First-principles data

[DFT (PBEsol)] AgMoCa2O6 (C2/m, no. 12): density of states within about 0.2 eV of the Fermi level = 0.358 states/eV per atom
[DFT (PBEsol)] CdRhSr2N (P4/mmm, no. 123), same cell size and shape as Sr2RhZnN: density of states within about 0.2 eV of the Fermi level = 0.379 states/eV per atom, shear modulus (Hill average) = 39.11 GPa, Young's modulus (Hill average) = 100.7 GPa, elastic constant C11 = 131.9 GPa, elastic constant C12 = 16.47 GPa, elastic constant C13 = 45.03 GPa
[DFT (r2SCAN)] Ti3Sb4 (I4/mmm, no. 139): density of states within about 0.2 eV of the Fermi level = 0.638 states/eV per atom
[DFT (PBEsol)] Pt2Nb3Hf3 (Pmm2, no. 25): density of states within about 0.2 eV of the Fermi level = 0.651 states/eV per atom
[LAK] Al4RhRu (Cmmm, no. 65): density of states within about 0.2 eV of the Fermi level = 0.507 states/eV per atom
[DFT (PBEsol)] InCuFe2S4 (I-42m), -0.75% biaxial strain in the (001) plane: density of states within about 0.2 eV of the Fermi level = 0.869 states/eV per atom, largest spin moment on one atom = 2.684 μB, energy relative to the unstrained cell = 0.563 meV/atom, mean in-plane stress, positive in tension = -0.474 GPa
[DFT (PBEsol)] NiPd2TiGe2 (P-4m2, no. 115): density of states within about 0.2 eV of the Fermi level = 1.059 states/eV per atom
[TM] Al4Cu3Ru (P4/mmm, no. 123): density of states within about 0.2 eV of the Fermi level = 0.365 states/eV per atom
[OFR2] Ag6SrAs2 (P4/mmm, no. 123), 12 GPa: density of states within about 0.2 eV of the Fermi level = 0.333 states/eV per atom
[DFT (r2SCAN)] GaZnMg4 (P4/mmm, no. 123): density of states within about 0.2 eV of the Fermi level = 0.335 states/eV per atom
[DFT (PBEsol)] Tl4RuO4 (C2/m): density of states within about 0.2 eV of the Fermi level = 0.367 states/eV per atom, spin polarisation near the Fermi level = 77.72 %, largest spin moment on one atom = 1.371 μB
[r2SCAN+SOC] Sc2Y2GaAs5 (R-3m): density of states within about 0.2 eV of the Fermi level = 0.162 states/eV per atom
[DFT (PBEsol)] Co2Se3 (cobalt(III) selenide) (P2_1/m, no. 11), uniaxially strained by +0.5% along [001]: density of states within about 0.2 eV of the Fermi level = 0.686 states/eV per atom, energy relative to the unstrained cell = 0.106 meV/atom, uniaxial stress, positive in tension = 0.426 GPa
[DFT (r2SCAN)] Al2PtCo3Ir2 (Pmmm, no. 47), (001) in-plane biaxial strain of +1%, no out-of-plane cell relaxation: density of states within about 0.2 eV of the Fermi level = 0.463 states/eV per atom, spin polarisation near the Fermi level = -41.53 %, largest spin moment on one atom = 1.989 μB, energy relative to the unstrained cell = 3.685 meV/atom, mean in-plane stress, positive in tension = 4.459 GPa
[DFT (r2SCAN)] Co4VTi3 (P4/mmm, no. 123): density of states within about 0.2 eV of the Fermi level = 0.573 states/eV per atom, spin polarisation near the Fermi level = 65.16 %, largest spin moment on one atom = 1.386 μB
[HSE06+D3(BJ)] Nb2SiSTe (P3m1, no. 156): density of states within about 0.2 eV of the Fermi level = 0.235 states/eV per atom